Relaxed structures from a DFT study of interstitial H near the interface of Al2O3 on In-terminated InAs(001)

They can include metastable forms and reference structures, such as a clean host or a free molecule. Learned potentials proposed many of the starting structures, and made any amorphous part.

A periodic cell (Al62As40H3In48O104, net moment 1 μB), relaxed in r2SCAN:
257
Lattice="12.2171 0 0 0 12.2171 0 -0.1269 -0.2775 28.9809" pbc="T T T"
In 3.287 5.448 0.008
In 2.693 0.186 0.32
In 8.941 6.135 0.537
In 6.308 8.747 0.489
In 11.944 9.044 0.47
In 6.163 2.991 0.594
In 9.22 11.851 0.619
As 1.387 4.191 1.428
As 4.44 7.325 1.622
As 1.454 10.587 1.77
As 10.734 1.341 1.889
As 4.407 1.496 1.855
As 10.642 7.409 2.042
As 7.402 10.604 1.976
As 7.543 4.58 2.112
In 0.078 5.803 3.219
In 3.006 8.972 3.185
In 2.857 3.017 3.323
In 9.156 2.929 3.351
In 9.06 9.037 3.37
In 0.025 12.077 3.438
In 5.897 12.156 3.427
In 5.886 6.042 3.471
As 1.515 7.437 4.769
As 1.482 1.44 4.942
As 7.559 1.415 4.858
As 10.716 4.414 4.861
As 4.391 4.456 4.943
As 7.511 7.548 4.905
As 4.443 10.496 4.853
As 10.618 10.559 4.877
In 9.089 5.948 6.296
In 12.179 8.971 6.298
In 6.016 2.929 6.39
In 6.031 9.073 6.434
In 2.986 12.067 6.404
In 9.065 12.076 6.395
In 12.141 2.918 6.477
In 2.931 6.01 6.49
As 10.595 7.489 7.819
As 4.504 1.389 7.931
As 10.586 1.374 7.937
As 7.574 4.458 7.887
As 1.441 10.522 7.878
As 1.372 4.498 8.028
As 4.553 7.504 7.953
As 7.546 10.59 7.972
In 9.048 2.906 9.437
In 9.096 8.984 9.42
In 3.055 9.096 9.409
In 12.124 12.037 9.414
In 6.034 -0.091 9.513
In 2.954 2.919 9.451
In 6.064 5.946 9.481
In 11.987 6.01 9.581
H 10.765 7.139 10.62
As 1.577 7.479 10.843
As 10.626 10.516 10.941
As 1.429 1.352 10.958
As 7.563 1.442 11.043
As 4.553 4.354 10.98
As 7.599 7.464 11.001
As 4.505 10.604 11.031
As 10.559 4.291 11.1
In 0.054 8.978 12.328
In 3.001 5.929 12.399
In 6.039 8.998 12.494
In 9.122 12.073 12.464
In 2.975 -0.054 12.555
In 12.124 2.756 12.592
In 9.132 5.969 12.589
In 6.029 2.904 12.653
As 4.407 7.495 13.919
As 10.851 7.494 13.887
As 7.504 10.65 13.934
As 1.451 4.421 13.959
As 1.419 10.559 13.963
As 10.654 1.196 14.198
As 4.462 1.387 14.216
As 7.478 4.535 14.192
In 9.223 9.14 15.15
In 8.783 2.591 15.368
In 3.193 3.292 15.527
In 0.018 5.943 15.518
In 2.942 9.135 15.519
In 5.751 5.996 15.648
H 8.251 7.7 15.636
In 12.023 11.654 15.721
In 5.894 11.88 15.712
O 7.207 1.329 15.999
O 4.745 10.089 16.116
O 11.009 9.887 16.257
O 4.017 5.015 16.512
O 10.905 5.111 16.748
O 6.396 7.549 16.928
O 1.396 6.718 16.98
O 3.783 7.708 17.141
O 1.183 0.076 17.223
Al 5.174 8.769 17.215
O 2.389 2.618 17.337
O 8.323 9.801 17.267
O 8.929 2.669 17.418
O 1.748 9.634 17.474
Al 3.039 6.108 17.581
O 9.754 7.718 17.593
Al 7.965 8.06 17.586
Al 9.805 5.942 17.731
Al 7.262 1.365 17.769
O 11.459 1.796 17.793
O 8.152 5.34 17.79
Al 10.733 9.196 17.849
O 6.012 0.084 17.935
Al 0.927 1.688 17.925
Al 1.329 8.08 18.122
O 8.66 0.466 18.444
Al 1.856 11.149 18.385
Al 8.672 10.958 18.526
Al 8.21 3.79 18.563
O 5.716 9.636 18.604
Al 9.981 1.761 18.708
O 6.718 2.799 18.728
O 10.435 10.674 18.795
O 2.61 4.883 18.95
O 11.999 8.467 18.91
O 3.426 11.484 18.919
Al 2.935 3.144 18.958
Al 5.103 11.247 18.992
O 2.422 7.365 19.306
O 7.574 7.709 19.318
O 5.519 5.14 19.428
O 10.009 5.88 19.477
O 1.594 2.135 19.591
O 9.199 3.051 19.856
Al 6.374 6.519 19.902
O 0.784 11.539 19.877
Al 5.795 3.552 20.046
O 8.041 10.232 19.954
O 4.228 2.653 20.084
Al 11.191 11.525 20.149
Al 6.572 9.174 20.196
O 10.612 0.95 20.306
O 0.228 6.195 20.333
O 5.268 7.84 20.348
Al 1.942 5.714 20.416
O 11.544 3.407 20.477
Al 11.129 5.054 20.534
Al 3.558 7.93 20.538
Al 11.643 7.84 20.564
Al 9.063 6.631 20.828
O 5.548 10.801 20.764
O 9.898 8.175 20.95
Al 0.834 2.811 21.031
O 7.462 6.092 21.25
O 2.978 9.438 21.229
Al 1.536 -0.042 21.409
Al 10.092 2.412 21.36
Al 8.931 9.75 21.43
O 3.097 6.526 21.496
O 10.61 10.55 21.522
O 3.293 0.103 21.617
Al 4.224 1.662 21.64
O 6.694 3.6 21.574
O 1.718 4.244 21.564
O 5.923 1.103 21.656
O 10.114 5.545 21.871
O 7.358 8.824 21.933
Al 4.088 10.67 21.925
O 0.307 8.298 21.96
O 0.83 1.419 22.1
Al 6.599 11.756 22.24
O 8.768 1.695 22.343
O 8.279 11.186 22.344
Al 1.666 9.356 22.508
O 0.849 10.954 22.464
Al 7.073 2.194 22.604
Al 7.087 5.165 22.718
O 3.825 2.722 22.931
O 10.984 2.996 22.927
O 5.281 5.187 22.992
Al 4.036 6.431 22.959
Al 11.425 10.786 23.096
O 4.83 7.942 23.155
O 5.365 10.953 23.172
Al 1.507 4.597 23.345
Al 8.983 0.222 23.443
O 0.136 5.634 23.401
Al 6.542 8.175 23.384
O 10.856 0.238 23.5
O 8.466 4.355 23.514
Al 12.074 1.72 23.644
Al 10.447 4.981 23.581
O 3.02 10.413 23.594
O 7.159 0.599 23.786
Al 0.024 7.45 23.79
O 1.799 8.244 23.837
Al 4.789 3.752 23.912
O 2.847 5.59 24.035
O 7.234 6.638 23.972
O 6.34 2.871 24.179
O 11.501 9.39 24.17
O 1.079 3.16 24.266
O 10.477 6.752 24.288
Al 4.266 11.334 24.446
O 8.945 11.361 24.945
O 6.583 9.102 24.965
O 4.49 0.711 25.054
Al 8.35 3.647 25.12
Al 2.686 9.19 25.061
O 0.646 0.916 25.227
Al 6.495 1.304 25.329
O 10.082 4.164 25.331
O 4.51 4.537 25.546
Al 7.5 10.491 25.53
Al 3.412 5.965 25.717
O 0.378 7.536 25.681
Al 7.334 6.422 25.763
O 3.581 7.766 25.771
O 4.223 10.174 25.778
O 8.184 2.028 25.892
Al 1.323 2.48 25.87
Al 12.001 9.289 25.893
Al 10.465 6.921 26.019
O 1.452 10.164 26
O 7.268 4.644 26.154
Al 5.217 8.454 26.17
O 6.459 11.757 26.218
O 11.402 10.937 26.409
Al 0.699 11.796 26.403
O 5.857 6.884 26.547
O 8.762 7.13 26.486
Al 9.721 11.196 26.542
Al 4.107 1.413 26.631
O 5.654 2.264 26.712
O 2.773 2.409 26.74
Al 5.677 4.063 26.767
Al 10.91 4.053 26.863
O 10.749 8.458 26.939
O 8.443 9.986 26.924
O 0.186 3.142 27.012
O 2.297 5.658 27.05
O 11.41 5.734 27.065
Al 5.123 10.998 27.113
Al 0.769 6.615 27.161
Al 8.735 1.806 27.599
O 4.055 -0.01 27.742
O 9.531 0.239 27.696
O 5.522 9.416 27.718
Al 9.11 8.588 27.757
O 10.064 2.922 27.934
O 0.971 0.371 27.986
H 9.094 5.046 28.049
O 5.03 4.276 28.397
O 0.982 7.603 28.533
O 7.558 1.591 28.841
In 11.946 2.053 28.8
O 8.027 7.749 28.927
O 10.012 9.76 28.974

A periodic cell (Al62As40H3In48O104, net moment 1 μB), relaxed in r2SCAN:
257
Lattice="12.2171 0 0 0 12.2171 0 -0.1269 -0.2775 28.9809" pbc="T T T"
O 10.12 10.029 0.006
In 2.692 0.197 0.313
In 11.926 9.023 0.447
In 8.944 6.121 0.534
In 6.29 8.706 0.47
In 6.169 2.967 0.588
In 9.199 11.853 0.616
As 1.389 4.136 1.395
As 4.433 7.29 1.616
As 1.452 10.569 1.725
As 10.726 1.325 1.892
As 4.411 1.483 1.858
As 7.363 10.594 1.941
As 10.64 7.397 2.048
As 7.549 4.559 2.1
In 2.994 8.965 3.14
In 0.068 5.725 3.159
In 2.861 3.007 3.313
In 9.008 9.031 3.322
In 9.153 2.912 3.356
In 0.038 12.042 3.396
In 5.894 12.139 3.429
In 5.901 6.026 3.46
As 1.538 7.349 4.704
As 4.431 10.465 4.84
As 10.577 10.569 4.839
As 1.468 1.418 4.911
As 7.558 1.396 4.859
As 4.403 4.444 4.925
As 10.703 4.411 4.866
As 7.512 7.535 4.91
In 11.837 8.596 5.979
In 9.063 5.923 6.333
In 3.062 12.132 6.344
In 6.023 2.924 6.382
In 6.016 9.051 6.435
In 9.043 12.067 6.421
In 12.13 2.887 6.45
In 2.949 5.975 6.487
H 0.795 9.83 7.283
As 4.543 1.388 7.945
As 10.564 1.387 7.944
As 7.548 4.446 7.907
As 10.568 7.418 7.939
As 1.427 4.415 7.973
As 4.535 7.493 7.963
As 7.524 10.574 7.973
As 1.655 10.77 8.138
In 9.056 9.01 9.447
In 12.057 -0.077 9.531
In 2.985 2.897 9.466
In 9.052 2.94 9.469
In 6.055 5.945 9.502
In 12.086 5.885 9.499
In 3.11 9.033 9.536
In 6.046 12.119 9.541
As 1.484 7.468 10.854
As 1.424 1.413 11.015
As 4.532 4.372 11.003
As 7.583 7.474 11.022
As 10.595 10.526 10.974
As 7.558 1.463 11.057
As 10.56 4.386 11.085
As 4.52 10.623 11.087
In 2.96 5.947 12.41
In 0.035 9.013 12.373
In 9.105 -0.113 12.502
In 6.042 9.006 12.54
In 2.956 -0.036 12.591
In 12.088 2.828 12.613
In 9.095 5.983 12.625
In 6.018 2.92 12.67
As 4.384 7.502 13.928
As 10.835 7.499 13.898
As 1.444 4.439 13.991
As 1.405 10.578 13.993
As 7.504 10.662 13.967
As 10.653 1.226 14.214
As 4.46 1.397 14.235
As 7.463 4.543 14.217
In 9.224 9.148 15.168
In 8.773 2.6 15.385
In 3.189 3.298 15.544
In 0.006 5.955 15.537
In 2.926 9.134 15.535
In 5.723 6.003 15.662
H 8.242 7.711 15.653
In 11.998 11.671 15.75
In 5.884 11.884 15.733
O 7.196 1.337 16.017
O 4.729 10.094 16.131
O 11.009 9.884 16.276
O 4.002 5.017 16.537
O 10.881 5.116 16.75
O 6.385 7.555 16.936
O 1.382 6.719 17.001
O 1.185 0.075 17.237
O 3.775 7.707 17.153
Al 5.162 8.771 17.226
O 2.381 2.616 17.349
O 8.312 9.808 17.276
O 8.927 2.673 17.435
O 1.743 9.633 17.494
Al 3.026 6.11 17.604
O 9.743 7.723 17.606
Al 7.954 8.069 17.591
Al 9.79 5.947 17.744
Al 7.255 1.366 17.785
O 11.455 1.785 17.8
O 8.139 5.341 17.819
Al 0.924 1.684 17.937
Al 10.729 9.194 17.866
O 6.006 0.085 17.953
Al 1.322 8.08 18.14
Al 1.853 11.149 18.399
O 8.654 0.468 18.456
Al 8.666 10.96 18.537
Al 8.204 3.788 18.581
O 5.706 9.635 18.616
Al 9.977 1.76 18.718
O 6.713 2.798 18.744
O 10.428 10.673 18.807
O 11.993 8.465 18.928
O 3.421 11.485 18.939
Al 2.929 3.139 18.969
O 2.599 4.876 18.965
Al 5.097 11.245 19.007
O 2.42 7.357 19.315
O 7.566 7.713 19.323
O 5.505 5.138 19.442
O 10.012 5.885 19.487
O 1.59 2.128 19.602
O 9.197 3.051 19.872
Al 6.372 6.515 19.902
O 0.778 11.533 19.89
O 8.035 10.23 19.963
O 4.222 2.647 20.095
Al 5.785 3.551 20.058
Al 6.568 9.169 20.203
Al 11.186 11.522 20.161
O 10.608 0.947 20.316
O 0.226 6.19 20.346
Al 1.937 5.705 20.431
O 5.265 7.834 20.358
O 11.543 3.402 20.481
Al 11.127 5.048 20.54
Al 3.555 7.923 20.546
Al 11.636 7.832 20.577
Al 9.062 6.626 20.839
O 5.544 10.795 20.776
Al 0.829 2.804 21.04
O 9.892 8.171 20.963
O 2.973 9.43 21.238
O 7.46 6.085 21.251
Al 1.533 -0.051 21.421
Al 10.09 2.408 21.37
Al 8.926 9.746 21.438
O 3.092 6.522 21.506
O 10.606 10.545 21.532
O 3.29 0.095 21.631
Al 4.22 1.654 21.648
O 6.69 3.595 21.582
O 1.715 4.235 21.576
O 5.919 1.097 21.662
O 10.114 5.539 21.879
O 7.354 8.818 21.94
Al 4.084 10.661 21.934
O 0.302 8.29 21.973
O 0.828 1.41 22.108
Al 6.594 11.748 22.246
O 8.766 1.69 22.352
O 8.274 11.18 22.35
Al 1.662 9.346 22.518
O 0.845 10.944 22.475
Al 7.07 2.187 22.608
Al 7.086 5.158 22.721
O 3.824 2.715 22.94
O 10.984 2.988 22.931
O 5.28 5.182 22.998
Al 4.034 6.424 22.965
Al 11.42 10.776 23.105
O 4.826 7.936 23.166
O 5.362 10.946 23.181
Al 8.98 0.216 23.447
Al 1.504 4.588 23.355
O 0.133 5.625 23.411
Al 6.54 8.168 23.388
O 10.853 0.23 23.508
O 8.465 4.35 23.517
Al 12.073 1.71 23.649
Al 10.444 4.975 23.589
O 3.017 10.403 23.601
O 7.155 0.592 23.79
Al 0.019 7.441 23.795
O 1.796 8.233 23.846
Al 4.79 3.746 23.917
O 2.846 5.58 24.039
O 7.234 6.632 23.975
O 6.342 2.865 24.185
O 11.495 9.379 24.179
O 1.077 3.149 24.272
O 10.474 6.744 24.296
Al 4.261 11.329 24.452
O 8.943 11.354 24.946
O 6.582 9.094 24.968
O 4.489 0.706 25.057
Al 8.348 3.638 25.12
Al 2.687 9.179 25.066
O 0.652 0.901 25.223
Al 6.493 1.295 25.332
O 10.079 4.152 25.334
Al 7.499 10.483 25.531
O 4.513 4.531 25.551
Al 3.41 5.955 25.719
O 0.369 7.522 25.688
Al 7.338 6.417 25.766
O 3.583 7.754 25.777
O 4.22 10.167 25.783
O 8.182 2.018 25.895
Al 1.322 2.466 25.873
Al 12 9.276 25.9
Al 10.47 6.913 26.028
O 1.451 10.147 26.004
O 7.271 4.638 26.157
Al 5.218 8.446 26.169
O 6.458 11.749 26.22
O 11.402 10.924 26.409
Al 0.7 11.78 26.397
O 8.765 7.129 26.488
Al 9.722 11.188 26.54
Al 4.108 1.408 26.634
O 5.864 6.88 26.555
O 5.657 2.256 26.717
O 2.773 2.404 26.746
Al 5.683 4.056 26.769
Al 10.905 4.039 26.866
O 8.445 9.978 26.922
O 0.175 3.12 27.006
O 2.293 5.639 27.045
O 10.755 8.446 26.963
O 11.408 5.718 27.07
Al 5.124 10.99 27.116
Al 0.768 6.595 27.165
Al 8.735 1.793 27.599
O 4.06 -0.013 27.744
O 9.544 0.232 27.693
O 5.522 9.406 27.715
Al 9.104 8.581 27.762
O 10.055 2.914 27.94
O 0.972 0.354 27.974
H 9.101 5.046 28.041
O 5.041 4.262 28.399
O 0.981 7.573 28.544
O 7.561 1.552 28.842
In 11.936 2.018 28.789
O 8.024 7.735 28.931
In 3.16 5.139 28.978

A periodic cell (Al62As40H3In48O104, charge -1), relaxed in r2SCAN:
257
Lattice="12.2171 0 0 0 12.2171 0 -0.1269 -0.2775 28.9809" pbc="T T T"
In 3.301 5.461 0.02
In 2.703 0.187 0.323
In 8.957 6.132 0.54
In 6.322 8.757 0.499
In 11.959 9.043 0.491
In 6.169 3.014 0.622
In 9.26 11.839 0.638
As 1.402 4.194 1.428
As 4.458 7.33 1.635
As 1.481 10.581 1.768
As 10.749 1.354 1.896
As 4.418 1.497 1.855
As 10.648 7.411 2.045
As 7.418 10.613 1.973
As 7.572 4.585 2.126
In 0.095 5.811 3.224
In 3.009 8.959 3.214
In 2.87 3.015 3.331
In 9.15 2.913 3.398
In 9.067 9.042 3.38
In 0.043 12.07 3.428
In 5.932 12.179 3.435
In 5.92 6.052 3.485
As 1.501 7.438 4.792
As 4.473 10.501 4.833
As 1.496 1.428 4.939
As 7.603 1.365 4.907
As 10.722 4.439 4.856
As 4.425 4.451 4.93
As 7.534 7.557 4.933
As 10.652 10.546 4.855
In 9.121 5.969 6.347
In 6.047 2.915 6.384
In 12.161 8.99 6.376
In 3.039 12.076 6.399
In 12.171 2.95 6.452
In 2.967 6.012 6.469
In 6.026 9.076 6.45
In 9.182 12.018 6.499
As 4.525 1.402 7.942
As 10.562 1.529 7.935
As 7.555 4.483 7.892
As 10.624 7.457 7.918
As 1.554 10.489 7.854
H 10.647 10.653 7.934
As 1.469 4.449 7.991
As 4.555 7.499 7.97
As 7.524 10.59 7.989
In 11.762 11.693 9.064
In 9.121 9.043 9.43
In 6.027 -0.09 9.522
In 2.905 2.82 9.509
In 9.043 3.001 9.477
In 6.046 5.938 9.499
In 12.081 5.91 9.486
In 3.071 9.077 9.452
As 1.259 1.2 10.811
As 1.502 7.481 10.84
As 7.562 1.47 11.04
As 4.505 4.345 10.977
As 7.592 7.475 10.995
As 10.583 4.397 11.099
As 10.579 10.502 11.079
As 4.494 10.625 11.057
In 2.954 5.935 12.386
In 0.054 8.991 12.389
In 9.099 -0.091 12.514
In 2.903 0.023 12.48
In 12.157 2.744 12.485
In 6.036 9.007 12.487
In 6.004 2.914 12.64
In 9.1 5.999 12.608
As 1.43 4.403 13.948
As 4.381 7.504 13.901
As 10.837 7.489 13.919
As 7.485 10.659 13.949
As 1.437 10.593 13.964
As 10.672 1.255 14.196
As 4.437 1.381 14.195
As 7.462 4.538 14.191
In 9.22 9.16 15.148
In 8.778 2.603 15.367
In 3.186 3.288 15.507
In 0.007 5.916 15.522
In 2.94 9.149 15.503
In 5.728 6.01 15.619
H 8.241 7.722 15.661
In 12.014 11.672 15.697
In 5.878 11.89 15.703
O 7.196 1.341 15.999
O 4.731 10.094 16.132
O 11.004 9.908 16.26
O 4.011 5.01 16.501
O 10.9 5.104 16.774
O 6.377 7.544 16.931
O 1.387 6.704 16.986
O 3.766 7.705 17.15
O 1.176 0.079 17.22
Al 5.158 8.765 17.219
O 2.39 2.62 17.333
O 8.309 9.811 17.265
O 8.927 2.671 17.421
O 1.746 9.634 17.474
Al 3.033 6.097 17.564
O 9.752 7.728 17.594
Al 7.958 8.067 17.565
Al 9.803 5.954 17.743
Al 7.26 1.366 17.766
O 11.463 1.81 17.803
O 8.153 5.347 17.818
Al 10.74 9.199 17.845
O 6.008 0.088 17.937
Al 0.93 1.691 17.921
Al 1.337 8.076 18.117
O 8.66 0.468 18.443
Al 1.852 11.151 18.376
Al 8.67 10.96 18.523
Al 8.211 3.788 18.567
O 5.703 9.635 18.607
Al 9.981 1.764 18.706
O 6.721 2.797 18.734
O 10.432 10.67 18.798
O 2.615 4.884 18.948
O 12.002 8.463 18.905
O 3.42 11.49 18.921
Al 2.94 3.144 18.951
Al 5.097 11.248 18.988
O 2.412 7.369 19.321
O 7.571 7.722 19.305
O 5.518 5.139 19.431
O 10.024 5.9 19.486
O 1.6 2.136 19.589
O 9.206 3.058 19.86
Al 6.383 6.52 19.885
O 0.782 11.54 19.873
Al 5.796 3.553 20.047
O 8.039 10.238 19.955
O 4.23 2.652 20.083
Al 11.19 11.526 20.146
Al 6.574 9.173 20.188
O 10.611 0.95 20.306
O 0.234 6.191 20.339
O 5.273 7.835 20.349
Al 1.949 5.719 20.413
O 11.551 3.405 20.486
Al 11.135 5.052 20.535
Al 3.563 7.928 20.538
Al 11.646 7.837 20.557
Al 9.072 6.631 20.838
O 5.549 10.805 20.762
Al 0.844 2.813 21.029
O 9.902 8.177 20.957
O 7.468 6.09 21.24
O 2.985 9.438 21.227
Al 1.539 -0.04 21.402
Al 10.098 2.411 21.362
Al 8.933 9.751 21.427
O 3.106 6.524 21.498
O 10.612 10.553 21.521
O 3.295 0.105 21.615
Al 4.228 1.662 21.638
O 6.699 3.599 21.572
O 1.728 4.245 21.563
O 5.927 1.103 21.657
O 10.119 5.538 21.875
O 7.361 8.823 21.929
Al 4.091 10.672 21.922
O 0.311 8.3 21.953
O 0.834 1.419 22.098
Al 6.603 11.754 22.237
O 8.773 1.692 22.342
O 8.282 11.182 22.347
Al 1.669 9.356 22.5
O 0.854 10.955 22.457
Al 7.078 2.193 22.603
Al 7.093 5.162 22.711
O 3.829 2.724 22.927
O 10.984 2.995 22.933
O 5.288 5.185 22.993
Al 4.044 6.429 22.96
Al 11.43 10.786 23.092
O 4.835 7.94 23.159
O 5.369 10.95 23.169
Al 1.519 4.598 23.346
Al 8.987 0.219 23.447
O 0.147 5.633 23.401
Al 6.548 8.175 23.38
O 10.86 0.237 23.498
O 8.468 4.351 23.512
Al 12.079 1.719 23.645
Al 10.457 4.975 23.582
O 3.024 10.415 23.59
O 7.164 0.596 23.785
Al 0.033 7.45 23.788
O 1.807 8.244 23.826
Al 4.796 3.749 23.913
O 2.857 5.591 24.038
O 7.244 6.637 23.96
O 6.345 2.865 24.174
O 11.508 9.391 24.165
O 1.087 3.159 24.262
O 10.485 6.75 24.281
Al 4.271 11.331 24.444
O 8.951 11.36 24.949
O 4.492 0.709 25.046
O 6.588 9.1 24.959
Al 8.357 3.644 25.119
Al 2.684 9.19 25.057
O 0.645 0.918 25.225
Al 6.501 1.301 25.327
O 10.087 4.166 25.33
O 4.515 4.528 25.545
Al 7.505 10.487 25.528
Al 3.431 5.967 25.723
O 0.393 7.541 25.673
Al 7.332 6.415 25.753
O 3.578 7.77 25.769
O 4.228 10.171 25.775
O 8.192 2.025 25.888
Al 1.327 2.481 25.869
Al 12.003 9.29 25.89
Al 10.462 6.915 26.012
O 1.454 10.168 25.992
O 7.27 4.639 26.148
Al 5.217 8.454 26.163
O 6.462 11.753 26.212
O 11.404 10.939 26.408
Al 0.7 11.799 26.405
O 5.843 6.872 26.516
O 8.758 7.121 26.476
Al 4.113 1.406 26.627
Al 9.722 11.189 26.553
O 5.657 2.258 26.7
O 2.78 2.404 26.732
Al 5.682 4.052 26.768
Al 10.916 4.054 26.864
O 10.743 8.455 26.914
O 8.442 9.977 26.921
O 0.196 3.148 27.009
O 2.311 5.662 27.052
O 11.419 5.737 27.053
Al 5.13 10.991 27.113
Al 0.779 6.618 27.153
Al 8.738 1.808 27.603
O 4.061 -0.015 27.736
O 9.517 0.232 27.703
O 5.53 9.407 27.711
Al 9.117 8.583 27.752
O 10.076 2.915 27.927
O 0.98 0.374 27.983
H 9.117 5.056 28.044
O 5.038 4.279 28.394
O 0.984 7.614 28.518
O 7.549 1.629 28.83
In 11.966 2.066 28.811
O 8.033 7.743 28.919
O 10.035 9.759 28.952
